[r2SCAN+rVV10] C6H2Cl3I in #14: effective mass of holes normal to the (100) plane = 1.3 m₀, mh* (∥ c) = 4.6 m₀
[DFT-r2SCAN] Sc4GeSe3 in #139: C_abs/V of a small sphere in water (400–700 nm) = 17 μm²/μm³, C_abs/V of a small sphere in water (700–1350 nm) = 14 μm²/μm³
[DFT-r2SCAN] Y3Pt2Ga9 intermetallic in #71: G = 59.7 GPa, modulus of elasticity = 149 GPa, Poisson's ratio = 0.25, volumetric mass density = 8.33 g/cm³, bulk modulus B = 97.6 GPa, A^U = 0.40
[DFT-r2SCAN] Hf4InGaC2 (hafnium indium gallium carbide) in #187: L* = 75, a* = 2, b* coordinate in CIELAB colour space = 3, metric chroma C*ab = 4